Computed values

DFT (LDA) gives a sheet of InSbSe3 (remark: doubtful) a conduction band minimum below the vacuum level of 4.80 eV. DFT-PBEsol predicts that the (100) facet of Li2MgTiO4 [I-4m2, no. 119] (slab thickness = 6.0 Å) has a conduction band minimum below the vacuum level of 3.66 eV. DFT-HSE06 gives the (11-20) facet of TiSi2C3 [P3m1, no. 156] (slab thickness = 6.3 Å) a conduction band minimum below the vacuum level of 3.55 eV. DFT-r2SCAN predicts that the (10-10) facet of Cu2FeAlO4 [P-3m1, no. 164] (slab thickness = 12.2 Å) has a conduction band minimum below the vacuum level of 4.78 eV. DFT-r2SCAN gives the (001) facet of ordered Ga0.5Al0.5P [P2/m, no. 10] (slab thickness = 19.4 Å) a conduction band minimum below the vacuum level of 3.98 eV. DFT-PBEsol predicts that the (10-11) facet of MgZn2N2 [P-3m1, no. 164] (slab thickness = 10.2 Å) has a conduction band minimum below the vacuum level of 3.58 eV. r2SCAN+rVV10 predicts that the (100) facet of Mg2Cd3Se2Te3 [Imm2, no. 44] (slab thickness = 4.5 Å) has a conduction band minimum below the vacuum level of 3.51 eV. DFT-PBEsol gives the (11-20) facet of RbCeSe2 [R-3m, no. 166] (slab thickness = 4.3 Å) a conduction band minimum below the vacuum level of 2.80 eV. HISS gives the (100) facet of MgGaNO [Pca21, no. 29] (slab thickness = 5.6 Å) a conduction band minimum below the vacuum level of 2.58 eV. r2SCAN+rVV10 gives the (100) facet of YTaO4 [Pmn21, no. 31] (slab thickness = 7.1 Å) a conduction band minimum below the vacuum level of 2.27 eV. WC predicts that the (010) surface of RbInP [C2/m] (10.4 Å film) has a conduction band minimum below the vacuum level of 2.23 eV. DFT-PBEsol gives the (11-20) facet of Li2HCl [R-3m, no. 166] (slab thickness = 8.3 Å) a conduction band minimum below the vacuum level of 1.79 eV. HLE16 gives the (110) facet of Cu2Ge3O8 [C2/m, no. 12] (slab thickness = 9.7 Å) (remark: not the ground state) a conduction band minimum below the vacuum level of 8.02 eV. BLYP gives a neutral Si vacancy (V_Si) (next to 4 Si) in a sheet of Si2Se (24 atoms per supercell) (remark: doubtful) a conduction band minimum below the vacuum level of 4.32 eV. rMS-RPBEl predicts that the (001) facet of CsHg2GaTe4 [I222, no. 23] (slab thickness = 14.1 Å) has a conduction band minimum below the vacuum level of 3.55 eV. DFT-PBEsol gives the (010) surface of LaY2ScO6 [Cm] (3.7 Å film) a conduction band minimum below the vacuum level of 1.51 eV.